Calculated properties

Ir4CuAl3 [#123]
functional: HSE12s
D(E) averaged from about 0.2 eV below to about 0.2 eV above EF: 0.197 states/eV per atom

BiScS3 [#11]
functional: r2SCAN
harmonic average of the effective mass of holes over crystal directions: 0.572 m_0

Ga2S2Te [#9]
functional: LDA
remark: without LO-TO splitting
highest Γ-point phonon frequency: 387 1/cm

LaNiN [#131]
functional: PBEsol
remark: without LO-TO splitting
highest Γ-point phonon frequency: 697 1/cm

Mg3Ga2O6 [R3m], -2.4% biaxial strain in the (0001) plane, other dimensions held
functional: PBEsol
remark: without LO-TO splitting
highest Γ-point phonon frequency: 717 1/cm

Ta2NbV2N5 [#156]
functional: PET-OMAD-S (machine-learned potential)
lowest zone-center optical phonon frequency (negative if imaginary): 83.86 1/cm

Rb2LiScF6 [#225]
functional: N12
remark: without LO-TO splitting
highest Γ-point phonon frequency: 497 1/cm

Lu2C3N6 [#155], ε_biax = +2.25% in the (10-10) plane
functional: r2SCAN
calculated Eg: 3.9 eV

Ga4AlN3Sb2 [#160]
functional: HISS
remark: doubtful
D(E) averaged from about 0.2 eV below to about 0.2 eV above EF: 0.115 states/eV per atom

Ta2GeSi3 [P4/nmm]
functional: HSE06
calculated Eg: 0.0 eV
experiment: TaGe0.5Si1.5 (alloy): band gap = 0 eV (metallic, no gap)

MgYAuGa [#216]
functional: MACE-MPA-0 (machine-learned potential)
enthalpy of formation: -0.6 eV/atom

SrCu4P2 [#166]
functional: r2SCAN+D3(BJ)
enthalpy of formation: -0.5 eV/atom

Cd2AsAt [I-42d]
functional: PET-MAD-S 1.6+D3(BJ) (machine-learned potential)
enthalpy of formation: -0.4 eV/atom

Sr2IrRuFe2Si4 [C222]
functional: PBEsol
lowest zone-center optical phonon frequency (negative if imaginary): 113.9 1/cm

Sc4S3O4 [#38]
functional: PBEsol
enthalpy of formation: -2.8 eV/atom

NaLa2C3O9F [P-6m2]
functional: SevenNet-l3i5 (machine-learned potential)
C44: 21.21 GPa
isotropic Poisson ratio (VRH): 0.333
polycrystalline P-wave velocity: 5.576 km s⁻¹
aggregate shear-wave velocity VS: 2.789 km s⁻¹
ΘD (elastic): 401.4 K

LiNa2SbSeS3 [Cm]
functional: LDA
calculated Eg: 1.5 eV

RbInSe [#63], uniaxial strain ε = -1% along [010]
functional: r2SCANh
calculated Eg: 0.5 eV

zinc-blende aluminum phosphide [#216]
functional: GFN1-xTB (tight binding)
average volume per atom: 22 Å^3/atom

RbGaSbH [#156]
functional: SevenNet-l3i5+D3(BJ) (machine-learned potential)
lowest zone-center optical phonon frequency (negative if imaginary): 65.45 1/cm

Cu2InAlSe4 [#82], ε_biax = +0.75% in the (001) plane
functional: PBEsol
average volume per atom: 23 Å^3/atom

Sc3YO6 [P3m1]
functional: r2SCAN
lowest zone-center optical phonon frequency (negative if imaginary): 95.54 1/cm

Cs2SnCl4I2 [#139]
functional: TM
average volume per atom: 35 Å^3/atom

Y2In [P63/mmc], +1.2% uniaxial strain along [1-100]
functional: HSE06
remark: without LO-TO splitting
highest Γ-point phonon frequency: 169 1/cm

Cr2Ta2C3 [#12]
functional: LDA
D(E) averaged from about 0.2 eV below to about 0.2 eV above EF: 0.490 states/eV per atom

Na3LiH4Se4 [#1]
functional: PBEsol
average volume per atom: 22 Å^3/atom

In2C3N6 [C2/m], +3% uniaxial strain along [100]
functional: r2SCAN
remark: without LO-TO splitting
highest Γ-point phonon frequency: 2115 1/cm

Ca3Mg3In2 [#189]
functional: EV93
remark: doubtful
D(E) averaged from about 0.2 eV below to about 0.2 eV above EF: 0.589 states/eV per atom

Bi4SSeTe4 [#6]
functional: BEEF-vdW
effective mass of electrons: 0.16 m_0

Ag2CdVTe4 [#121]
functional: r2SCAN
density: 5.791 g/cm3
avg. NN distance rNN: 2.669 Å
lattice parameter a: 6.340 Å
length of lattice vector c: 12.69 Å
mean distance between the vanadium site and the 4 closest atoms: 2.589 Å

Cs2Sr2PBi [#99], ε_biax = -1.5% in the (100) plane
functional: WC
calculated Eg: 0.9 eV

SnGeSSe [#8]
functional: PBEsol
remark: doubtful: it relaxed to a cell whose proportions differ from the given one's by over 8%
average volume per atom: 23 Å^3/atom